With HSE06 with spin-orbit coupling where it matters, averaged at 300 K, over all directions, we obtain for ordered Ba0.8Ca0.2TiO3 (P4/mmm) an average hole effective mass (HSE06) of 2.28 mₑ.

With HSE06 with spin-orbit coupling where it matters, averaged at 300 K, over all directions, we obtain for AgLiO (I4/mmm) an average hole effective mass (HSE06) of 1.98 mₑ.

Calculations on ZnInAsSe (Pmn21) (carriers: holes) with HSE06 with spin-orbit coupling where it matters, averaged at 300 K, over all directions yield an average hole effective mass (HSE06) of 0.34 mₑ.

Calculations on Sn2CdBeP4 (I-4) with HSE06 with spin-orbit coupling where it matters, averaged at 300 K, over all directions yield an average hole effective mass (HSE06) of 0.42 mₑ.

Calculations on ZrSeS2 (P2_1/m) with HSE06 with spin-orbit coupling where it matters, averaged at 300 K, over all directions yield an average hole effective mass (HSE06) of 0.48 mₑ.

With HSE06 with spin-orbit coupling where it matters, averaged at 300 K, over all directions, we obtain for RhAsS (P213) an average hole effective mass (HSE06) of 0.386 mₑ.

Calculations on ordered CdSiAs0.5P1.5 (C2) with HSE06 with spin-orbit coupling where it matters, averaged at 300 K, over all directions yield an average hole effective mass (HSE06) of 0.38 mₑ.

Calculations on LaCuOTe (P4/nmm) with HSE06 with spin-orbit coupling where it matters, averaged at 300 K, over all directions yield an average hole effective mass (HSE06) of 0.48 mₑ.